Computed values

In$_{2}$NAs in P3m1, under biaxial strain of +1.5% in the (10$\bar{1}$0) plane; LDA; cell volume per atom: 21.2 Å³ per atom
Cu$_{2}$ZnSnS$_{2}$Te$_{2}$ in Fmm2, at 8 GPa; r2SCAN; cell volume per atom: 21.7 Å³ per atom
ZrSn$_{2}$S$_{2}$Se$_{4}$ in P3m1, uniaxially strained by +2.4% along [0001]; MACE-MPA-0+D3(BJ) (machine-learned potential); cell volume per atom: 24.9 Å³ per atom
AuInSn in P42/mmc; PET-MAD-S 1.6 (machine-learned potential); cell volume per atom: 24.6 Å³ per atom
NSe in C2/c, at 0.5 GPa; HSE06+D3(BJ); cell volume per atom: 16.8 Å³ per atom
MgSc2Ni in P4/mmm; SCAN+rVV10; cell volume per atom: 19.2 Å³ per atom
ordered Sc$_{0.5}$Al$_{0.5}$N in P3m1; MS0; cell volume per atom: 12.5 Å³ per atom
barium magnesium selenide BaMgSe$_{2}$ in Cmcm; PBEsol; cell volume per atom: 28.9 Å³ per atom